## Li₃NaSe₄Ti (space group P4̄3m)
DFT (r2SCAN) results
harmonic average of the effective mass of holes over crystal directions: 1.546 m_e

## ordered H₂Mg₀.₅Cd₀.₅O₂ (space group C2/m), nanosheet, 2L
PBE+D3(BJ) results
harmonic average of the effective mass of holes over crystal directions: 1.111 m_e

## Ge2CO2 (space group I-4m2), sheet, 4 layers
LAK results
remark: doubtful
harmonic average of the effective mass of holes over crystal directions: 0.643 m_e

## ordered W₀.₅Mo₀.₅O₃ (space group Pmc2₁)
DFT (PBEsol) results
harmonic average of the effective mass of holes over crystal directions: 1.683 m_e

## SbAs7S12 (space group Pm)
GLLB-SC results
remark: doubtful
harmonic average of the effective mass of holes over crystal directions: 0.704 m_e

## S₄Se₂Sn₃ (space group C2/m)
PBE+D3(BJ) results
remark: doubtful
harmonic average of the effective mass of holes over crystal directions: 0.610 m_e

## CdSSe₂Zn₂ (space group P1)
DFT (PBEsol) results
harmonic average of the effective mass of holes over crystal directions: 0.272 m_e
formation energy referenced to the R3 phases of Cd₃SSe₂ and Zn₃SSe₂: 8.010 meV atom⁻¹

## ZnSn3O4 (space group I4mm)
DFT-LDA results
harmonic average of the effective mass of holes over crystal directions: 1.022 m_e

## LiAgS (space group I4/mmm)
DFT (PBE) results
harmonic average of the effective mass of holes over crystal directions: 1.336 m_e
VRH shear modulus G: 6.26 GPa
Hill-averaged Young's modulus: 17.60 GPa
elastic modulus C11: 44.22 GPa
elastic modulus C12: 42.13 GPa
elastic modulus C13: 15.95 GPa

## massicot (plumbous oxide)
PBE+D3(BJ) results
harmonic average of the effective mass of holes over crystal directions: 2.232 m_e

## Ga2AlAs2Sb (space group Imm2)
LAK results
harmonic average of the effective mass of holes over crystal directions: 0.173 m_e

## sodium tetrachlorobismuthate (space group C2/m)
DFT (r2SCAN) results
remark: doubtful
harmonic average of the effective mass of holes over crystal directions: 2.181 m_e

## AlAs₅Ga₃In₂P (space group Cm)
rSCAN results
harmonic average of the effective mass of holes over crystal directions: 0.169 m_e

## InGaAlP3 (space group Cm)
DFT (PBE) results
harmonic average of the effective mass of holes over crystal directions: 0.238 m_e

## ordered Sn₀.₅Si₀.₂₅Ge₀.₂₅O₂ (space group Imm2)
DFT-LDA results
harmonic average of the effective mass of holes over crystal directions: 1.365 m_e

## CoIr₃Sb₄Ti₄ (space group P4̄3m)
DFT (PBEsol) results
harmonic average of the effective mass of holes over crystal directions: 0.620 m_e
formation energy referenced to the F4̄3m phases of TiCoSb and TiIrSb: 12.29 meV atom⁻¹

## Al₂Cl₃F₃ (space group Fmmm)
vdW-DF-cx results
remark: doubtful
harmonic average of the effective mass of holes over crystal directions: 0.921 m_e

## HfSSe (space group P3m1), nanosheet, 3L
PBE+D3(BJ) results
harmonic average of the effective mass of holes over crystal directions: 0.212 m_e

## BrMoTe₄ (space group P1̄), nanosheet, 2L
rVV10 results
remark: doubtful
harmonic average of the effective mass of holes over crystal directions: 0.832 m_e

## AlBr₄Tl (space group C2/m), nanosheet, 2L
rev-vdW-DF2 results
harmonic average of the effective mass of holes over crystal directions: 0.720 m_e

## zirconium disulphide (space group Pca2₁)
DFT (PBEsol) results
harmonic average of the effective mass of holes over crystal directions: 0.364 m_e

## diantimony triselenide (space group Pnma), nanosheet, 2L
DFT-LDA results
harmonic average of the effective mass of holes over crystal directions: 0.743 m_e

## K4NiPdAs4 (space group C2/m)
DFT (PBEsol) results
remark: doubtful: the gap is so narrow that the bands may be inverted
harmonic average of the effective mass of holes over crystal directions: 1.229 m_e

## PtS2 (space group P-3m1), sheet, 3 layers
PBE+D3(BJ) results
harmonic average of the effective mass of holes over crystal directions: 1.081 m_e